Formula & Symmetry & Case & Theory & Remark & Result \\
\hline
Sc$_2$Ti & No. 139 & ISPIN = 1 & DFT (r2SCAN) & - & volume per atom 22.2 Å^3/atom \\
SmGa$_2$ & No. 191 & - & DFT (r2SCAN) & - & mass per unit volume 7.39 g cm⁻³; ΔE vs. competing phases -69 meV atom⁻¹; density of states at the Fermi level 0.38 per eV per atom \\
rorisite (CaClF) & No. 129 & - & r2SCAN+rVV10 & - & shear modulus 33 GPa; Young's modulus 84 GPa \\
MgZr$_2$O$_5$ & No. 63 & - & hybrid DFT (HSE06) & - & magnetization M 0.00 Bohr magnetons per atom \\
ZrCoSiH & No. 129 & - & DFT (r2SCAN) & - & lowest formation energy of an A$_B$ + B$_A$ antisite defect pair 2.97 eV \\
Cs$_{12}$Hg$_{11}$ZnSb$_{12}$Se$_{36}$(010) slab & No. 8 & - & DFT (r2SCAN) & - & surface energy 0.19 J/m² \\
Zr2NiGa3 & Cm & - & DFT (r2SCAN) & - & formation energy per atom -0.65 eV per atom \\
ErWC$_2$ & No. 166 & - & DFT (r2SCAN) & - & volume per atom 12.2 Å^3/atom \\
ZnInGaO$_4$ & No. 160 & - & r2SCAN+rVV10 & - & volume per atom 11.6 Å^3/atom \\
Mg3BN3 & P63/mmc & - & DFT (r2SCAN) & - & elongation of the Wulff polyhedron 1.94; flatness of the crystal's equilibrium form 1; proportion of the equilibrium particle surface occupied by the dominant facet type 46 %; ⟨γ⟩_Wulff 1.36 J/m²; E$_{form}$ (5 nm NP) -0.896 eV per atom; sphericity Ψ of the equilibrium particle shape 0.90 \\
ScTaRu$_2$ & No. 225 & - & DFT (r2SCAN) & - & mass per unit volume 11.22 g cm⁻³; ΔE vs. competing phases -58 meV atom⁻¹; cohesive energy (E$_{coh}$) 6.82 eV per atom; density of states at the Fermi level 0.10 per eV per atom \\
PrPt3P & P4/nmm & - & DFT (r2SCAN) & - & compression modulus 168 GPa \\
double perovskite Ba$_2$DySbO$_6$ & - & neutral O vacancy (V$_{O}$), O-rich chemical potentials & DFT (r2SCAN) & - & formation energy 4.81 eV \\
Th$_3$Ni$_3$Sb$_4$(110) slab & No. 220 & alternate slab termination, spin-restricted & r2SCAN+rVV10 & may be polar & surface energy 1.72 J/m² \\
Ba3RuO6 & P21/c & (11-1) surface & DFT (r2SCAN) & perhaps lowered by a distortion & surface energy 0.57 J/m² \\
Mn$_4$FeGa & No. 12 & - & DFT (r2SCAN) & - & largest local moment 3.42 μ_B; spontaneous magnetization 0.00 T; absolute DOS spin polarization at E$_F$ 0.00 %; ferromagnetic stabilization energy relative to the lowest competing magnetic order -171 meV per magnetic atom \\
HfGa$_2$ & No. 141 & - & DFT (r2SCAN) & - & formation energy per atom -0.50 eV per atom \\
Zr2AuSb3 & P-4m2 & - & r2SCAN+rVV10 & - & compression modulus 107 GPa \\
Sr$_2$MgWO$_6$ & No. 14 & - & DFT (r2SCAN) & - & magnetization M 0.00 Bohr magnetons per atom \\
parkerite-type Rh$_3$Bi$_2$S$_2$ & - & - & r2SCAN+rVV10 & with spin-orbit coupling & ΔE vs. competing phases 33 meV atom⁻¹ \\
ordered Ge$_{0.75}$Si$_{0.25}$ & No. 115 & - & hybrid DFT (HSE06) & - & calculated lowest direct bandgap 1.18 eV; calculated E$_g$ (with SOC) 0.83 eV \\
Tl$_{24}$Zn$_7$SnCl$_{40}$ & No. 8 & ISPIN = 1 & HSEsol & - & calculated bandgap 3.75 eV \\
HfCuGe & No. 139 & - & DFT (PBEsol) & - & volume per atom 15.6 Å^3/atom \\
CsKS & No. 129 & - & r2SCAN+rVV10 & - & compression modulus 20 GPa \\